Simulation summary

monolayer MoSeS stacked on monolayer WSeS by r²SCAN+rVV10 with HSE06 band edges => electron barrier from WSeS into MoSeS -0.332 eV